When TiCoPd2 (P4/mmm, tetragonal) is calculated with DFT (r2SCAN), the magnetisation is 0.17 T and the spin polarisation at Fermi level is -87 %. When Ti3AsTe3 (P63/m, hexagonal) is calculated with r2SCAN+rVV10, the magnetisation is 0.069 T and the spin polarisation at Fermi level is -24 %. When Ta5Mn6Al (Immm, orthorhombic) is calculated with DFT (r2SCAN), the magnetisation is 0.12 T and the spin polarisation at Fermi level is -79 %. We ran DFT (r2SCAN) on SrLaRh2O6 (Pmn21, orthorhombic) and found that its magnetisation is 0.095 T and its spin polarisation at Fermi level is -98 %.